First-principles data

Crystal, Symmetry, Theory, E_form [eV atom⁻¹]
Y3GaGe, Cmmm, r²SCAN, -0.76
KLiLa2O4, Pmc2_1, r2SCAN+rVV10, -2.89
Ce2TiB5, Pmma, PBE, -0.63
Li3MgNi4O8, C2/m, r²SCAN, -1.67